Y₂Cu₁₇ (R-3m, no. 166) was studied in DFT (r2SCAN), where its heat of formation equals -0.12 eV/atom.
Rb₃CuSe₂ (R-3c, no. 167) was studied in r²SCAN+rVV10, where its heat of formation equals -1.03 eV/atom.
Within r²SCAN+rVV10, NaLiTe (P4/nmm, no. 129) is found to have a heat of formation of -1.16 eV/atom.
Cu₈Mn₇SnO₁₆ (P-1, no. 2) was studied in r²SCAN+U, where its heat of formation equals -1.47 eV/atom.
Si₅₄O (R-3m, no. 166) (non-spin-polarized) was studied in DFT (r2SCAN), where its heat of formation equals -0.05 eV/atom.
Within hybrid DFT (HSE06), perovskite SrSnO₃ (Pnma, no. 62) is found to have a heat of formation of -2.27 eV/atom.
Ga₂SnTe₄ (I-4, no. 82) was studied in r²SCAN+rVV10, where its heat of formation equals -0.27 eV/atom.
Within r²SCAN+U+rVV10, Mg₃NiO₄ (Pm-3m, no. 221) is found to have a heat of formation of -2.61 eV/atom.